rhombohedral ordered In₀.₂Ga₀.₈As₀.₄Sb₀.₆ (space group No. 160), P substitutional on Sb (PSb) (site 3 of 3), 1 out of 9 | r²SCAN | mean density of states in a window of roughly ±0.4 eV centred on E_F: 0.031 states/eV per atom
CoO2 (space group R-3m), sheet, 1 layer | PBEsol+DMFT | maximum long-time d-shell magnetic moment in the paramagnetic phase: 0.694 Bohr magnetons | largest unscreened (instantaneous) d-shell local moment: 1.560 Bohr magnetons | quasiparticle mass enhancement: 1.982
V6WMo (space group Amm2), Ta substituting for Mo, 1 in 4 | PET-OMat-S (machine-learned potential) | energy of substitution: 0.47 eV
rhombohedral titanium(IV) telluride (TiTe₂) (space group No. 166), neutral Te vacancy (VTe), 36-atom supercell, Ti-rich conditions | HSE06+D3(BJ) (remark: doubtful: it includes the strain energy of another functional's geometry) | energy of formation: 1.59 eV